Simulation summary

crystal	symmetry	case	theory	remark	result
two-atom system of uncharged H and Ge in free space	-	collision: head-on, energy: CM frame, electronic state: lowest found	scalar-relativistic PBE0	not checked against measurements	distance of closest approach (at 1000 eV) 0.1647 Å; distance of closest approach (at 3000 eV) 0.0843 Å
the reaction RuCl2(CO)3* + Si* → RuCl(CO)3* + SiCl* on Ru/Si-terminated CsCl-type RuSi(110)	-	-	RPBE//rev-vdW-DF2	-	activation barrier from the separately adsorbed reactants 0.41 eV
(101) surface of α-cristobalite SiO₂ with a single-silanol density of 4.9 nm⁻²	-	C atom (bonded to H and 2 C; one of 3 alike) of intact adsorbed MgCp2, adsorbate coverage of 0.61 per nm²	PBEsol ΔSCF on r²SCAN+rVV10 geometries	its lab check passed, but had no case like this; partly dissociated, with a bond stretched by over 18%	core-level C 1s binding energy (from the vacuum level of the adsorbate-free surface, calibrated to one measured line) 289.27 eV
ligand exchange between [B(OH)₄]⁻ and C₂H₅NO₂ yielding [B(C₂H₄NO₂)(OH)₃]⁻ and H₂O in aqueous solution	-	ligand, in any protonation state: glycinate	r²SCAN-D4/SMD//B3LYP-D4 with 12 explicit outer waters	not checked against measurements, and ωB97M-V/SMD's mean absolute error on binding constants is 1.8 log units	log10 of the equilibrium constant at 25 °C -3.7
SiO₂ film on the Si(001) substrate in model 3	-	Si atom (bonded to 1 O at 1.66 Å and 3 Si at 2.36 to 2.41 Å; 0.8 Å into the Si from the interface) in a stack	HSE06	one small model of the interface	intrinsic-atomic-orbital (IAO) charge of Si (ground state) 0.59 e
P21/c ZrO₂ with 6.25% of the cations replaced by Cr, charge-balanced by O vacancies at 1.56% site concentration	-	stress-free, Zr₃₀Cr₂O₆₃ SQS supercell, one configuration	r²SCAN+rVV10	-	density 5.721 g/cm³; effective polar phonon frequency 350 cm-1
Ir	Fm3̄m	under uniaxial tension along [221], all other stress components relaxed	r2SCAN	-	volume change (at 1% tensile strain) 0.6 %; volume change (at 2.5% tensile strain) 1.4 %; volume change (at 5% tensile strain) 2.9 %
one Ag adatom on a bare (010)-oriented NiSi surface (Pnma cell with its shortest axis along b)	-	-	r²SCAN+rVV10	the thin slab distorts; the surface is metastable, as it has a lower form	distance to the nearest Si atom (at its lowest site) 2.46 Å; height above the clean surface's outermost atom (at its lowest site) 1.16 Å; Bader charge (at its lowest site) -0.06 e; magnitude of its Hirshfeld spin moment (at its lowest site) 0.00 μB
atomic nitrogen on Ru(0001)	-	1.7 nitrogen atoms per square nanometre, energetically most favourable site	BEEF-vdW on rescaled rev-vdW-DF2 geometries	the same calculation in rev-vdW-DF2 missed its lab check on pure metals	adsorption energy (N taken from gaseous NH3 minus 3/2 H2, negative if exothermic) -0.18 eV
two-atom system of uncharged Mo and Hg in free space	-	zero of energy at infinitely separated atoms, lowest electronic state obtained	scalar-relativistic ωB97M-V	not checked against measurements	interaction energy (1.5 Å apart) 35.49 eV; interaction energy (1.6 Å apart) 24.66 eV; interaction energy (1.8 Å apart) 11.69 eV; interaction energy (2 Å apart) 5.277 eV; interaction energy (2.2 Å apart) 2.166 eV; interaction energy (2.4 Å apart) 0.719 eV
CH₃N(CH₃)CH₂C(CH₃)O on the (111) surface of nickel	-	-	detailed balance with unit sticking on optB88-vdW//rev-vdW-DF2	the same calculation in rev-vdW-DF2 missed its lab check on binding energies	log10 of the desorption rate constant in s⁻¹ (200 °C) 2.9; log10 of the desorption rate constant in s⁻¹ (300 °C) 5.9; log10 of the desorption rate constant in s⁻¹ (400 °C) 7.9
the gas-phase reaction Al(CH3)2I → Al(CH3)I + CH3	-	-	a collision-limit estimate on CCSD(T)//PBE0-D3(BJ) with Lindemann falloff	not checked against measurements	log10 of an upper bound on the rate constant in s⁻¹ (300 °C, in 100 Pa of N2) -12.8
Mo(PhEt) adsorbed on Mo(110) precovered with 8.0 O per nm²	-	1.12 nm² cell, PhEt: ethylbenzene	optB88-vdW//rev-vdW-DF2	the same calculation in rev-vdW-DF2 missed its lab check on clean surfaces	formation energy (against Mo(s), CH4(g) and H2(g)) 6.78 eV
a single Ge adatom on bare Ge(100), with buckled dimers (p(2×2))	-	-	PBEsol	not checked against measurements	adsorption energy from the free atom (negative if bound) -3.600 eV
the gas-phase silylation SnCl2 + SiH4 → Sn(SiH3)Cl + HCl	-	-	ωB97X-D3(BJ)	-	Sn-Si distance (new bond in the first product) 2.61 Å; Sn-Si Mayer bond order (new bond in the first product) 0.94; Hirshfeld charge on the Sn in the first product 0.34 e; H-Cl distance (new bond in the second product) 1.28 Å; H-Cl Mayer bond order (new bond in the second product) 0.99
polar o-ZrO₂ co-doped on the cation sublattice with Al (12.5%) and Nb (12.5%)	-	mechanically free, single Zr₂₄Al₄Nb₄O₆₄ SQS, monodomain, long axis as 1, polarization as 3, sign of P taken from the fluorite reference	PBEsol	not checked against measurements	piezoelectric constant e33 -1.72 C/m²; piezoelectric constant e31 -2.82 C/m²; piezoelectric constant e32 -2.08 C/m²; piezoelectric constant e15 -0.49 C/m²; piezoelectric constant e24 0.76 C/m²
the gas-phase dissociative electron attachment e⁻ + Ge(NH2)4 → Ge(NH2)3⁻ + NH2	-	-	B2GP-PLYP-D3(BJ)//ωB97X-D3(BJ)	not checked against measurements	thermochemical threshold energy at 0 K 2.30 eV
gas-phase reaction Pb(OtBu)4 → Pb(OH)(OtBu)3 + Me2C=CH2	-	-	ωB97M-V//PBE0-D3(BJ)	not checked against measurements	reaction enthalpy at 298 K 74.7 kJ/mol; Gibbs energy of reaction at 298 K and 1 bar 11 kJ/mol; Gibbs energy of reaction at 500 K and 1 bar -35 kJ/mol; Gibbs energy of reaction at 700 K and 1 bar -81 kJ/mol
InGaZnO₄	P2/m	Zn-H pair (Zn_Ga–Hᵢ), cation-ordered cell, M = 1 μB at charge +1, M = 0 μB at charge 0	HSE06 + one-dimensional multiphonon theory	from an extrapolated curve; near or past the s-wave limit, so it only shows fast capture; such values missed their lab check badly, and real capture can be far faster	direct multiphonon capture cross-section at 300 K (hole capture at charge 0) 6.6e-16 cm²; direct multiphonon capture cross-section at 150 K (hole capture at charge 0) 1e-16 cm²; direct multiphonon capture cross-section at 450 K (hole capture at charge 0) 1.5e-15 cm²; direct multiphonon capture coefficient at 300 K (hole capture at charge 0) 5.4e-09 cm³/s; activation energy of the capture cross-section near 300 K (hole capture at charge 0) 0.06 eV
gas-phase ion-pair formation e⁻ + SnCl2(NCMe) → SnCl2⁻ + MeCN⁺ + e⁻	-	NCMe: acetonitrile	ωB97M-V//ωB97X-D3(BJ)	not checked against measurements	thermochemical threshold energy at 0 K 10.89 eV
one Bi atom on free-standing pristine monolayer 1T-PtSe2	-	at the transition state for passing through	r²SCAN+rVV10	-	distance from the sheet's mid-plane 0.73 Å; Bader charge of Bi 1.06 e; Hirshfeld moment of Bi 0.04 μB; net spin moment 1 μB; shortest Bi-Se distance 2.61 Å; shortest Bi-Pt distance 2.66 Å
the first intermediate in the aqueous cleavage of the Si-O bond of Si(OH)2F-OSiH3 (a cluster model of SiO2) by NH2OH (by its O)	-	3 further explicit waters, etchant at 1 mol/L, associative path; at this point: adduct	B3LYP-D4/C-PCM	-	Si-O distance (bond to the leaving group) 1.673 Å
gas-phase ligand exchange Ir(CH2CHCHCH2)Cp + AlH3 → IrH(CH2CHCHCH2) + AlH2Cp	-	-	transition-state theory with Eckart tunneling on PBE0-D3(BJ)//ωB97X-D3(BJ)	not checked against measurements; in ωB97M-V at 300 °C it's limited by the products' separation, so only an upper bound; one step's saddle wasn't found in DFT	log10 of the rate constant in cm³ molecule⁻¹ s⁻¹ (100 °C, high-pressure limit) -28.7; log10 of the rate constant in cm³ molecule⁻¹ s⁻¹ (200 °C, high-pressure limit) -24.0; log10 of the rate constant in cm³ molecule⁻¹ s⁻¹ (300 °C, high-pressure limit) -21.0; log10 of the rate constant in cm³ molecule⁻¹ s⁻¹ (400 °C, high-pressure limit) -18.8
antipolar Pbca-HfO₂ with 6.25% of the host cations replaced by barium and 3.12% of the oxygen sites left vacant to compensate	-	stress-free, Hf₃₀Ba₂O₆₂ SQS supercell, one configuration	r²SCAN+rVV10	-	volume per cation site 33.57 Å³